First-principles data

monoclinic KTiO₃ (space group C2/m) by HSE06 -> Ti–neighbour distance averaged over the 6 closest atoms 1.992 Å
Ca2HfTiSb4 (space group P21/m), 2 + 2 superlattice by r2SCAN -> Ti–neighbour distance averaged over the 6 closest atoms 2.849 Å, Hf–neighbour distance averaged over the 6 closest atoms 2.911 Å
Ti4TeSSe6 (space group Pm) by r2SCAN+D3(BJ) -> Ti–neighbour distance averaged over the 6 closest atoms 2.559 Å